{"compound": "a-InGaZnO4", "system": "O atom (bonded to 1 In, 1 Ga and 2 Zn; 3.33 Å from the defect) at interstitial H (charge -1; as H on metal; nearest metals Zn at 1.7 Å, Zn at 1.7 Å, In at 2.6 Å, Ga at 3.3 Å and Zn at 3.3 Å)", "method": "LAK on r2SCAN geometries", "remark": "such values missed their lab check; a learned potential made the glass; usually not the lowest form at this charge", "¹⁷O NMR quadrupolar coupling parameter C_Q [MHz]": 1.87}